Computed values

When SnFe$_4$Mn$_2$Si in No. 123 (m/n superlattice, m = 1, n = 1) is calculated with WC, the electronic DOS in a window of about ±0.4 eV centered on the Fermi energy is 0.893 states/eV per atom, the maximum site-projected spin moment is 2.777 Bohr magnetons, the magnetocrystalline anisotropy per atom (positive favours an easy axis over an easy plane) is -0.041 meV/atom, the MCA energy density (+ easy axis, − easy plane) is -0.567 MJ/m³ and the orbital magnetic moment μ$_L$ of the most magnetic species is 0.019 Bohr magnetons.
When ordered Cd$_{0.5}$Hg$_{0.5}$Te in No. 123 (m/n superlattice, m = 3, n = 3) is calculated with AM05, the electronic DOS in a window of about ±0.4 eV centered on the Fermi energy is 0.452 states/eV per atom.
We ran DFT-LDA on Sc2C in P-3m1 and found that its electronic DOS in a window of about ±0.4 eV centered on the Fermi energy is 0.869 states/eV per atom.
When InNi$_2$Y in No. 51 is calculated with DFT (PBEsol), the electronic DOS in a window of about ±0.4 eV centered on the Fermi energy is 0.684 states/eV per atom, the Voigt–Reuss–Hill shear modulus is 50.31 GPa, the modulus of elasticity (Hill average) is 129.7 GPa, the Poisson's ratio (Hill) is 0.289, the aggregate compressional wave velocity V$_P$ is 4.681 km s⁻¹ and the transverse sound velocity v$_t$ of the polycrystalline aggregate is 2.549 km s⁻¹.
We ran PBEsol+SOC on UCo2Pt2Sn in P-4m2 (2 + 2 superlattice) (remark: doubtful) and found that its electronic DOS in a window of about ±0.4 eV centered on the Fermi energy is 1.376 states/eV per atom, its maximum site-projected spin moment is 1.253 Bohr magnetons and its highest atom-resolved orbital moment m$_L$ in absolute value is 1.200 Bohr magnetons.
When Zn$_6$PtNi in No. 123 (m/n superlattice, m = 1, n = 1) is calculated with DFT (r2SCAN), the electronic DOS in a window of about ±0.4 eV centered on the Fermi energy is 0.255 states/eV per atom.
We ran DFT (r2SCAN) on InScTe$_2$ in No. 164 (m/n superlattice, m = 3, n = 3) and found that its electronic DOS in a window of about ±0.4 eV centered on the Fermi energy is 0.375 states/eV per atom.
When PdPt2NiSiGe in P3m1 (1 + 1 superlattice) is calculated with MS2, the electronic DOS in a window of about ±0.4 eV centered on the Fermi energy is 0.321 states/eV per atom.